{"compound": "rubidium palladium telluride Rb2PdTe2", "space_group": "No. 71", "method": "r2SCAN+rVV10", "calculated density [g cm⁻³]": 5.12}
{"compound": "gold indium selenide AuIn5Se8", "space_group": "No. 111", "method": "r2SCAN+rVV10", "calculated density [g cm⁻³]": 5.95}